Calculated properties

formula & method & remark & per-path rate constant for adatom exchange with a surface atom at 25 °C [s⁻¹] & per-path rate constant for adatom exchange with a surface atom at 100 °C [s⁻¹] & per-path rate constant for adatom exchange with a surface atom at 250 °C [s⁻¹] & per-path rate constant for adatom exchange with a surface atom at 400 °C [s⁻¹] \\
\hline
lone Cu adatom on an Ir-doped Cu(100) surface (1/4 of top-layer sites substituted) & transition-state theory on RPBE with r2SCAN+rVV10's prefactor & not checked against measurements; the adatom is partly embedded, or the surface buckles under it; probably depends on the cell's size; the added element's arrangement is assumed; the prefactor is assumed, and may be tenfold off & 1400 & 110000 & 1.6e+07 & 2.5e+08 \\